First-principles data

DFT (r2SCAN) predicts that a metal with a share of the trapped electrons at interstitial H (charge -1; with two electrons trapped on metals) in amorphous Ga-Zn oxide (Ga:Zn = 5:1) (remark: such values missed their lab check; a learned potential made the glass; some sites may ionize in a larger cell; some sites aren't minima in HSE06; most sites include a lasting rearrangement of the glass) has a ⁷¹Ga QCC magnitude (C_Q), avg. of 57 sites where the metal is Ga of 27.1 MHz, an absolute ⁷¹Ga C_Q (lowest of 57 sites where that metal is Ga) of 15.5 MHz, a largest absolute ⁷¹Ga NQCC (C_Q) across 57 sites where that atom is Ga of 42.3 MHz, a std. dev. (1σ) of abs(C_Q) for ⁷¹Ga over 57 sites where the atom is Ga of 5.8 MHz, a ⁷¹Ga mean absolute C_Q over 49 sites bonded to 3 O of 27.0 MHz and a ⁷¹Ga mean absolute C_Q over 8 sites bonded to 4 O of 27.7 MHz.
HSE06 on r²SCAN geometries gives a metal with a share of the trapped electrons at interstitial H (charge -1; with two electrons trapped on metals) in amorphous oxide of Ga and Zn in the atomic ratio 1:5 (remark: such values missed their lab check; a learned potential made the glass; some sites may ionize in a larger cell; most sites include a lasting rearrangement of the glass; most sites are probably less stable than at charge +1) a ⁷¹Ga QCC magnitude (C_Q), avg. of 11 sites where the metal is Ga of 23.6 MHz, an absolute ⁷¹Ga C_Q (lowest of 11 sites where that metal is Ga) of 9.3 MHz, a largest absolute ⁷¹Ga NQCC (C_Q) across 11 sites where that atom is Ga of 29.8 MHz and a std. dev. (1σ) of abs(C_Q) for ⁷¹Ga over 11 sites where the atom is Ga of 5.7 MHz.